Simulation summary

ionization of [MoO$_{2}$(C$_{2}$O$_{4}$)(H$_{2}$O)$_{2}$] in water to its conjugate base [MoO$_{2}$(C$_{2}$O$_{4}$)(OH)(H$_{2}$O)]⁻ and H⁺, ligand, in any protonation state: oxalate / r²SCAN-D4/SMD//B3LYP-D4 with no outer waters and a literature proton hydration energy (remark: the same calculation in ωB97M-V/SMD missed its lab check; the method's mean absolute error on like measurements is 4.0 log units) / pKa value at 25 °C: -7.6
amorphous Si$_{3}$N$_{4}$ with 4.3 NH$_{2}$ and 4.3 NH per 100 Å² of surface, reaction [C4H11N]* + MoO2Cl2 → [C4H11N]·MoO2Cl2 at a full inhibitor layer of butylamine (bound by BuNH2 → C4H11N*; 1.7 per nm²), 1.16 nm² cell, gas at 10 Pa / transition-state theory on r²SCAN+rVV10 (remark: not checked against measurements; an unconfirmed saddle; its edge-sharing tetrahedra may be unusually reactive; one patch of a glass that a learned potential made; the slab has a lower form; with estimated vibrations) / log10 of the net rate per site in s⁻¹ at 250 °C, ignoring competing reactions: 4.2 / log10 of the net rate per site in s⁻¹ at 400 °C, ignoring competing reactions: 4.2 / log10 of the net rate per site in s⁻¹ at 550 °C, ignoring competing reactions: 4.1
one N atom replacing one O atom in a-InGaZnO$_{4}$ at a reduced density of 5.53 g/cm³, at an O site originally bonded to Ga at 1.87 Å, In at 2.11 Å, In at 2.24 Å, In at 2.42 Å / HSE06 (remark: a learned potential made the glass; not checked against measurements, and a related check on crystals missed; a single hole may be bound too weakly; one site in one model; includes a lasting rearrangement of the glass) / effective correlation energy U_eff: -0.90 eV
In-Ga-Zn oxide (amorphous, 4:1:1 metal atomic ratio), O atom (bonded to 4 In; 3.39 Å from the defect) at an O vacancy holding one H (charge +1; as H on metal; the missing O was bonded to 1 In and 2 Ga; nearest metals Ga at 1.8 Å, In at 2.3 Å, Ga at 2.7 Å, In at 3.6 Å and In at 3.6 Å) / r2SCAN (remark: such values missed their lab check; a learned potential made the glass) / NQCC C_Q for ¹⁷O: -3.40 MHz / EFG tensor asymmetry: 0.70